Q: What does r2SCAN+rVV10//rev-vdW-DF2 give for the reaction between adsorbed cyclo[C(C(CH$_3$)$_2$)CHCHC(CH$_3$)(O)CHCH] and adsorbed O that yields adsorbed cyclo[C(C(CH$_2$)(CH$_3$))CHCHC(CH$_3$)(O)CHCH] and OH on Ru(10-11) (remark: the same calculation in rev-vdW-DF2 missed its lab check)?
A: The barrier height from the separately adsorbed reactants is 1.38 eV.

Task: estimate the HSE06 on r2SCAN geometries result for As-substituted Si$_3$Ge (P-4m2, 6.25% of Ge atoms replaced, dopant density 7.5×10²⁰ cm⁻³) (ordered alloy phase, periodic dopants in the neutral charge state, undoped r2SCAN lattice vectors, spin-orbit effects omitted) (remark: not checked against measurements; the sampled k-points may miss some valleys).
Answer: E$_F$ − E$_C$ (undoped host with the same number of electrons in jellium) 0.409 eV

Q: What does ωB97X-D3(BJ) give for gaseous Ni(C2H4)(CO) (name: carbonyl(ethylene)nickel)?
A: The shortest centre–ligand Ni–C bond distance is 1.754 Å, the maximum centre-to-ligand Ni–C distance is 1.984 Å and the C-Ni-C2H4 angle is 140 degrees.

Q: What does HSE06+rVV10 on r2SCAN+rVV10 geometries give for Ni adatom on free-standing 1H-WS$_2$ monolayer with a WS_3 vacancy cut from the upper face, one W removed with three of its S neighbours (remark: not checked against measurements; assumes that the spin changes freely; leaving the opening costs more)?
A: The penetration barrier from above, relative to the landing site is 0.04 eV and the activation energy for passing through the sheet from below, starting from the landing site is 0.15 eV.

Q: What does ωB97M-V/SMD//B3LYP-D4 give for the aqueous reaction of water with the SiGe model cluster Ge(SiH$_3$)(OH)$_2$-SiH$_3$ that breaks the Ge–Si bond (3 additional explicit water molecules, pure water, associative mechanism) (remark: this method missed its lab check)?
A: The electronic energy of the product complex relative to the isolated reactants is -52.8 kJ mol⁻¹.

Q: What does ωB97M-V//ωB97X-D3(BJ) give for the gas-phase dissociative electron attachment e⁻ + dmae → CH2NMe2⁻ + HCHO (parent molecule: 2-dimethylaminoethoxyl radical) (remark: not checked against measurements)?
A: The 0 K thermochemical limit for the reaction is 0.51 eV.

Q: What does ωB97M-V/SMD//B3LYP-D4 with no outer waters give for the aqueous [Zn(C$_4$H$_5$O$_6$)(H$_2$O)$_4$]⁺ ion (octahedral, singlet, ligand bound by 1 alcohol OH and 1 carboxyl O, protonated at alcohol O, carboxyl O and coordinated alcohol O; ligand, in any protonation state: L-tartrate)?
A: The HOMO energy is -10.107 eV, the E(LUMO) (may correspond to a diffuse state) is 0.350 eV, the ΔE$_{solv}$ (continuum model) is -443.0 kJ mol⁻¹ and the dipole moment (origin at the center of mass) is 17.96 D.

Task: estimate the LAK on r2SCAN geometries result for a Ga atom (bonded to 4 O; 3.76 Å from the defect) at an O vacancy (charge +2; the missing O was bonded to 2 In and 1 Ga; nearest metals Ga at 2.0 Å, In at 2.4 Å, Zn at 2.8 Å, Ga at 2.8 Å and In at 2.8 Å) in a-InGaZnO$_4$ (low density, 4.75 g/cc) (remark: such values missed their lab check; a learned potential made the glass; includes a lasting rearrangement of the glass).
Answer: ⁷¹Ga quadrupolar coupling constant C_Q 19.7 MHz

Task: estimate the RPBE//r2SCAN+rVV10 result for the reaction Zr* + CO(g) → Zr(CO)* at a top Zr atom (originally bonded to already come out onto the surface, 6.4 Å from its site, and has 6 F) on fluorinated monoclinic ZrO2(-111), with 18.0 F per nm² (in a rebuilt form of the surface, 1.33 nm² cell) (remark: not checked against measurements; a state may be metastable; the surface has many rebuilt forms, and lower ones may exist; the surface is metastable, as it has a lower form).
Answer: ΔE$_{rxn}$ for the ligand-uptake step 0.34 eV

Q: What does ωB97M-V/C-PCM//B3LYP-D4 give for Si-H oxidation in Si(SiH$_3$)(SnH$_3$)(OH)-H (SiGeSn model cluster) by CH3COOOH(aq) (stepwise oxidation mechanism, 3 additional explicit waters, etchant concentration 1 mol/L) (remark: this method missed its lab check; the change with temperature is unreliable)?
A: The log10 of the Eyring rate constant per bond (s⁻¹) at 80 °C and 1 M etchant is -6.6.

Q: What does a collision-limit estimate on CCSD(T)//PBE0-D3(BJ) give for the gas-phase reaction ScF3 → ScF2 + F (remark: not checked against measurements)?
A: The maximum possible log10 k∞ at 200 °C, k∞ in s⁻¹ is -56.3, the maximum possible log10 k∞ at 300 °C, k∞ in s⁻¹ is -43.5 and the maximum possible log10 k∞ at 400 °C, k∞ in s⁻¹ is -34.5.

Q: What does r2SCAN molecular dynamics give for the recoil ejection of SiCl3 from the surface of initially bare Si(100), with buckled dimers (p(2×2)), then modified (added Cl: 8.5 per nm²) (kick along the outward normal to the group SiCl3 as a whole, which has 1 Si-Si bond to the surface and whose Si lies 1.35 Å below the highest atom, 1.18 nm² cell at 0 K, one trajectory after a recoil of 3.378 eV) (remark: may be off, as the trajectory didn't conserve energy well)?
A: The peak restoring force F$_{max}$ on SiCl$_3$ is 2.00 eV/Å, the Δz of SiCl$_3$ at F$_{max}$ is 1.31 Å, the SiCl$_3$ exit angle relative to the normal as it clears the surface is 40 deg, the E$_∥$ of SiCl$_3$ as it clears the surface is 0.02 eV, the kinetic energy of the SiCl$_3$ group about its centre of mass as it comes free is 0.06 eV and the kinetic energy of the substrate when the SiCl$_3$ group clears the surface is 0.50 eV.

Q: What does scalar-relativistic CCSD(T) give for an isolated system of one neutral argon atom and one neutral iodine atom (lowest-energy electronic solution found, vs. two non-interacting atoms) (remark: not checked against measurements)?
A: The E$_{int}$ at R = 2.6 Å is 0.751 eV, the E$_{int}$ at R = 2.8 Å is 0.351 eV, the E$_{int}$ at R = 3 Å is 0.149 eV, the E$_{int}$ at R = 3.25 Å is 0.034 eV and the E$_{int}$ at R = 3.5 Å is -0.009 eV.

Task: estimate the ωB97M-V//ωB97X-D3(BJ) result for the gas-phase ion-pair formation e⁻ + FNO → NF⁺ + O⁻ + e⁻ (remark: not checked against measurements).
Answer: 0 K thermochemical limit for the reaction 16.50 eV

Task: estimate the HSE06 + Boltzmann transport with a constant relaxation time result for the tantalum nickel phosphide Ta$_5$Ni$_4$P$_4$ (I4/m) (r2SCAN-relaxed structure) (remark: the same calculation in r2SCAN missed its lab check on Hall coefficients for a constant mean free path).
Answer: ordinary low-field Hall coefficient R$_H$ for B ∥ a at 295 K (negative for electrons) 3.03 ×10⁻¹⁰ m³/C, 295 K low-field ordinary Hall coefficient (B along c, electrons negative, holes positive) -1.73 ×10⁻¹⁰ m³/C and ordinary Hall coefficient R$_0$ in the weak-field limit at 295 K, averaged over directions (negative for electron-like carriers) 1.44 ×10⁻¹⁰ m³/C

Q: What does DFT-HSE06 give for an O vacancy close to the o-Hf$_{0.5}$Zr$_{0.5}$O$_2$(100)/a-SiO$_2$ heterointerface (0.4 Å into the orthorhombic Hf0.5Zr0.5O2 from interface 2, at a site bonded to 1 Hf + 1 Zr, Fermi level at the VBM of orthorhombic Hf0.5Zr0.5O2, against O2 molecules) (remark: one site in one model; not checked against measurements)?
A: The E$_f$ (q = +2) is -2.83 eV, the E$_f$ (q = +1) is 1.83 eV and the E$_f$ (q = 0) is 6.35 eV.

Q: What does transition-state theory on PBE0-D3(BJ) give for the gas-phase reaction Mo(NtBu)2(NMe2)2 + H2 → Mo(NtBu)2H(NMe2) + HNMe2 (remark: not checked against measurements)?
A: The base-10 logarithm of the per-molecule reaction rate in s⁻¹ at 200 °C and p(co-reactant) = 100 Pa is -8.8, the base-10 logarithm of the per-molecule reaction rate in s⁻¹ at 300 °C and p(co-reactant) = 100 Pa is -6.7 and the base-10 logarithm of the per-molecule reaction rate in s⁻¹ at 400 °C and p(co-reactant) = 100 Pa is -5.1.

Q: What does scalar-relativistic CCSD(T) give for an isolated system of one neutral hydrogen atom and one neutral zinc atom (lowest-energy electronic solution found, vs. two non-interacting atoms) (remark: not checked against measurements)?
A: The E$_{int}$ at R = 0.25 Å is 407.0 eV, the E$_{int}$ at R = 0.3 Å is 261.7 eV, the E$_{int}$ at R = 0.35 Å is 174.8 eV, the E$_{int}$ at R = 0.4 Å is 121.0 eV, the E$_{int}$ at R = 0.45 Å is 86.48 eV and the E$_{int}$ at R = 0.5 Å is 63.51 eV.

Q: What does rev-vdW-DF2 give for O atom transfer from adsorbed HCHO to the Si-terminated TaSi$_2$(10-12) surface, leaving CH$_2$* (remark: not checked against measurements; the surface itself rearranges)?
A: The surface reaction energy ΔE, each adsorbate in its own cell is -1.33 eV.

Task: estimate the RPBE ΔSCF on r2SCAN+rVV10 geometries result for a Cl atom (bonded to Ti; one of 4 alike) of intact adsorbed TiCl4 on (111)-oriented TiN with O on every N site of the next growth layer and H attached to one of every three such O atoms (at a coverage of 1.08/nm²) (remark: its lab check passed, but had no case like this; an idealized termination).
Answer: binding energy of the Cl 2p3/2 photoemission line (zero at the Fermi level, calibrated using one measured line) 197.91 eV

Q: What does B2GP-PLYP-D3(BJ)//ωB97X-D3(BJ) give for the gas-phase dissociative electron attachment e⁻ + Si(tBu)Cl2 → Si(tBu)Cl + Cl⁻ (remark: not checked against measurements)?
A: The 0 K thermochemical limit for the reaction is -0.05 eV.

Q: What does ωB97X-D3(BJ) give for gaseous ReO2F3⁻ (doublet, anion of: trifluorodioxorhenium)?
A: The Hirshfeld spin population on each F atom is 0.05.

Q: What does HSE06 on r2SCAN+rVV10 geometries give for the rock-salt phase of Al$_{0.67}$Sc$_{0.33}$N containing 18.8 at.% Mg (cation basis) with a compensating N-site vacancy fraction of 6.25% (stress-free, Al$_{23}$Sc$_{16}$Mg$_9$N$_{45}$ SQS supercell, one configuration) (remark: the same calculation in r2SCAN+rVV10 missed its lab check)?
A: The energy referenced to the wurtzite polymorph is -41.9 meV per formula unit.

Q: What does harmonic transition-state theory on optB88-vdW//rev-vdW-DF2 give for Rh(CH$_2$CHCH$_2$)$_3$* + O* → Rh(CH$_2$CHCH$_2$)$_2$(CH$_2$CHCH)* + OH* on Rh(111) (10.2 O/nm² precoverage) (supercell area of 1.57 nm²) (remark: the same calculation in rev-vdW-DF2 missed its lab check on clean surfaces' barriers; may be too fast, as any rise to the separated fragments isn't counted)?
A: The log10 of the forward rate constant in s⁻¹ at 200 °C, per site at unit coverages is -3.0, the log10 of the forward rate constant in s⁻¹ at 300 °C, per site at unit coverages is -0.2 and the log10 of the forward rate constant in s⁻¹ at 400 °C, per site at unit coverages is 1.8.

Q: What does transition-state theory on r2SCAN+rVV10 (no better than guessing on published processes) give for the initial uptake of dichlorobis(cyclopentadienyl)hafnium after the inhibitor bis(dimethylamino)dimethylsilane (100 Pa; a layer with a one-molecule gap in each cell wherever it stays) on bare Cu(111) versus amorphous SiO2 with 4.1 OH per nm² (precursor at 10 Pa) (remark: this method missed its lab check on sticking probabilities; first steps on ideal surfaces, not a film's selectivity; one patch of a glass that a learned potential made; the limits are for a further step that takes 1 s or no time; the reference surface relaxed to a lower form; the slab has a lower form; this approach missed its lab check on selectivity; uptake on Cu(111) may be too high; uptake on SiO2 may be too high)?
A: The lower limit of log10 of the uptake-rate ratio Cu(111)/SiO$_2$ at 150 °C is 7.6, the lower limit of log10 of the uptake-rate ratio Cu(111)/SiO$_2$ at 250 °C is 4.5, the lower limit of log10 of the uptake-rate ratio Cu(111)/SiO$_2$ at 350 °C is 3.9, the log10(uptake rate on Cu(111) / uptake rate on SiO$_2$) at 150 °C, upper limit is 10.7, the log10(uptake rate on Cu(111) / uptake rate on SiO$_2$) at 250 °C, upper limit is 9.8 and the log10(uptake rate on Cu(111) / uptake rate on SiO$_2$) at 350 °C, upper limit is 8.9.

Q: What does r2SCAN+rVV10 give for P42/nmc-phase ZrO$_2$ whose cation sites are 3.12% Sr and whose O sites are 1.56% vacant, the vacancies compensating the dopant (epitaxial constraint: polar phase (111), biaxial strain -2%, orientation of lowest energy for this phase, 1 SQS, Zr$_{31}$SrO$_{63}$)?
A: The Bader charge of Sr (average) is 1.59 e, the Bader charge of Zr (average) is 2.69 e and the Bader charge of O (average) is -1.35 e.

Task: estimate the r2SCAN+rVV10 result for a lone Mo adatom on two epitaxial W monolayers strained to the in-plane lattice of the underlying Ta(110) (remark: this method missed its lab check on metal adatoms; the added element's arrangement is assumed).
Answer: atomic adsorption energy with respect to the isolated atom (negative means binding) -5.088 eV

Q: What does HSE06 ΔSCF give for a Si atom (bonded to 1 H at 1.49 Å, 2 O at 1.62 to 1.63 Å and 1 Si at 2.37 Å; bonded to the added H; 0.1 Å into the Si from the Si/SiO2 interface at the channel's upper face) at interstitial H (charge 0; spin moment 1 μB; 0.2 Å into the Si from the Si/SiO2 interface at the channel's upper face) in a stack of (001) silicon with HfO$_2$ over an interlayer of SiO$_2$ (remark: atoms' shifts narrowly missed their lab check; one small model of the interface; the mean of any spin-split line; the frozen core made Si's shifts 12% too large in test molecules)?
A: The ΔBE (Si 2p, same atom, with defect minus without) is 0.01 eV.

Task: estimate the ωB97M-V//r2SCAN+rVV10 result for atomic O adsorbed on GaN(0001), with NH2 on three in four of the top Ga atoms and NH3 on the rest (coverage 0.95 per nm²) (remark: not checked against measurements; the slab has an unscreened polarization field).
Answer: adsorption energy E$_{ads}$ (negative = exothermic) -2.66 eV and E$_{ads}$ (vs. ½ O$_2$) 0.02 eV

Task: estimate the HISS result for O vacancy with added F near the amorphous Al$_2$O$_3$/amorphous InGaZnO$_4$ interface (in the amorphous Al$_2$O$_3$, 2.0 Å away from interface 1) (remark: one site in one model; shallow levels aren't counted).
Answer: stable charge q between the valence and conduction band edges of a-InGaZnO$_4$ 1 e

Task: estimate the DFT-r2SCAN result for a P atom occupying an O lattice site (P$_{O}$) in baddeleyite-type HfO$_2$ (3-coordinate O site, mean O–Hf bond length 2.08 Å, spin-only moments 1 μB (charge 0) and 0 μB (charge -1)) (remark: one charge is never the lowest (negative U)).
Answer: mass-weighted lattice relaxation ΔQ between the 0 and -1 charge states 2.14 amu^½ Å and peak atomic displacement for the 0/-1 charge-state pair 0.15 Å

Task: estimate the RPBE//rev-vdW-DF2 result for the reaction Co(Cp)* → Co* + (Cp)* on Si-terminated CoSi2(111) precovered with 16.1 Si per nm² (supercell area of 1.12 nm²).
Answer: forward activation barrier from the adsorbed reactant 1.79 eV, E$_{TS}$ − E(separately adsorbed products) 0.55 eV and coverage-induced shift of the transition-state energy from its clean-surface value, both relative to the gas phase 0.72 eV